At the r2SCAN+rVV10 level, KNb2Cl11 (P-1) shows a ΔE_hull of 1 meV/atom, an atomisation energy per atom of 3.77 eV atom⁻¹ and a volumetric mass density of 2.76 g/cc.

According to r2SCAN+rVV10, NaOsBr6 (C2/c) has a ΔE_hull of 12 meV/atom, an atomisation energy per atom of 2.93 eV atom⁻¹, a volumetric mass density of 5.06 g/cc and a spin-orbit-corrected formation energy per atom of -0.600 eV atom⁻¹.